DFT results

crystal  space group  case  theory  result
YMnVSi2 (100) surface  No. 119  t_film = 3.8 Å  PET-OMat-S (machine-learned potential)  E_surf 1.8 J m⁻²
Ta3VPd4  No. 107  -  PET-OMat-S (machine-learned potential)  bulk modulus 189 GPa